Calculated properties

C<sub>2</sub>N<sub>2</sub> in Pbca, under 1 GPa by HSE06+D3 => lattice parameter along the a axis 5.904 Å, cell length b 6.937 Å, length of lattice vector c 6.093 Å, density 1.385 g/cm^3, average nearest-neighbor distance 1.152 Å, minimum first-shell coordination distance d<sub>min</sub> of N 1.152 Å